Simulation summary

Within HISS, F interstitial in amorphous In₂O₃ (at a site where it rests at charge -1 as a fluoride ion, with F bonded to In at 2.23 Å, In at 2.40 Å, In at 2.41 Å, In at 2.58 Å, Fermi level at the conduction band minimum, against ½F2) (remark: a learned potential made the glass; not checked against measurements; one site in one model) is found to have an E_f (q = -1) of -4.16 eV.
W(CH3)4 adsorbed on W(110) was studied in r²SCAN+rVV10//rev-vdW-DF2 (remark: the same calculation in rev-vdW-DF2 missed its lab check), where its ΔEf (vs. W(s), CH₄(g), H₂(g)) equals 1.73 eV.
Within rev-vdW-DF2, Al(CH3CH(CH3)O)(C2H5) adsorbed on Al-terminated Al3Ti(110) (remark: this method missed its lab check) is found to have a ΔE_form (ref. Al(s), CH₄(g), H₂O(g), H₂(g)) of 0.92 eV.
self-trapped holes (a peroxide at charge +2) in amorphous InGaZnO4 (cooled at 270 K/ps) (on atoms within a few Å of an O site at the top of the valence band, originally bonded to Zn at 1.95 Å, In at 2.10 Å, Ga at 2.12 Å, Ga at 2.13 Å, Fermi level at the conduction band minimum, against the perfect film) was studied in DFT-HSE06 (remark: a learned potential made the glass; not checked against measurements, and a related check on crystals missed; one site in one model; includes a lasting rearrangement of the glass), where its E_f (q = +2) equals 3.35 eV.
Within HISS, interstitial F in amorphous In-Ga-Zn oxide (In:Ga:Zn = 1:1:2) (at a site where it rests at charge -1 as a fluoride ion, with F bonded to Ga at 2.05 Å, In at 2.15 Å, Fermi level at the conduction band minimum, against ½F2) (remark: a learned potential made the glass; not checked against measurements; one site in one model) is found to have an E_f (q = -1) of -3.25 eV.
Within rev-vdW-DF2, AlCl3I adsorbed on Al-terminated Al3Ta(110) (remark: this method missed its lab check; some starts fell apart, so it may be short-lived) is found to have a ΔE_form (ref. Al(s), HCl(g), HI(g), H₂(g)) of -6.11 eV.
Within RPBE//rev-vdW-DF2, SiI on Si-terminated NbSi₂(101̄2) (remark: the same calculation in rev-vdW-DF2 missed its lab check; a pose with a barely broken bond is lower; some starts fell apart, so it may be short-lived) is found to have a formation energy relative to SiH₄(g), HI(g) and H₂(g) of -1.21 eV.
Within RPBE, Ru self-adatom on hcp Ru(101̄0) (in a larger cell of 165 sites, ideal cut, lowest-energy termination) (remark: not checked against measurements; may include the magnetism of the slab's underside; uses lower magnetic states in which it wasn't relaxed) is found to have a formation energy relative to the bulk of 0.68 eV.
BH₂ adsorbed on (CH₃)₃CN-precovered Mo(110) with 1.7 (CH₃)₃CN per nm² (slab area 1.75 × 10⁻¹⁴ cm² per cell) was studied in rev-vdW-DF2 (remark: this method missed its lab check on clean surfaces), where its formation energy (reference species: BH₃(g), H₂(g)) equals -2.55 eV.
O vacancy near the amorphous SiO₂/amorphous InGaZnO₄ interface (in a-InGaZnO₄ 4.3 Å from interface 2, at a site bound to 4 Zn, Fermi energy at the a-InGaZnO₄ valence-band edge, against the isolated O₂ molecule) was studied in DFT-HSE06 (remark: one site in one model; a nearby site is lower; a lower state of another sort isn't counted; not converged with the cell's size; a lower structure may be missing; not checked against measurements), where its E_f (q = +2) equals -1.72 eV.
Cu(CH3CH(CH2)CH3) adsorbed on Al-terminated θ-CuAl2(001) was studied in RPBE//rev-vdW-DF2 (remark: the same calculation in rev-vdW-DF2 missed its lab check), where its ΔEf (vs. Cu(s), CH₄(g), H₂(g)) equals 3.30 eV.
Within DFT-HSE06, N occupying the oxygen site in amorphous 5:1:6 In-Ga-Zn oxide (at an O site originally bonded to Zn at 1.97 Å, In at 2.05 Å, In at 2.12 Å, Zn at 2.33 Å, Fermi level at the conduction band minimum, against ½N2 and ½O2) (remark: a learned potential made the glass; not checked against measurements, and a related check on crystals missed; a single hole may be bound too weakly; one site in one model) is found to have an E_f (q = 0) of 4.59 eV.
Within rev-vdW-DF2, SiHCH₃* on Si-terminated PtSi(011) (setting with b < a < c) (remark: this method missed its lab check) is found to have a formation energy relative to CH₄(g), SiH₄(g) and H₂(g) of -0.38 eV.
chain-C6 adsorbed on Si-terminated tetragonal MoSi2(112) (chain-C6: a chain of bare carbon atoms) was studied in r²SCAN+rVV10//rev-vdW-DF2 (remark: the same calculation in rev-vdW-DF2 missed its lab check), where its formation energy (reference species: CH₄(g), H₂(g)) equals 11.02 eV.
Within r²SCAN+rVV10//rev-vdW-DF2, ring-C6 adsorbed on Rh(211) (ring-C6: a ring of bare carbon atoms) (remark: the same calculation in rev-vdW-DF2 missed its lab check; the slab's lower magnetic state isn't used) is found to have a formation energy (reference species: CH₄(g), H₂(g)) of 11.15 eV.
Within optB88-vdW//rev-vdW-DF2, CH₃CC_ads on nickel (111) (remark: the same calculation in rev-vdW-DF2 missed its lab check) is found to have a formation energy (reference species: CH₄(g), H₂(g)) of 2.99 eV.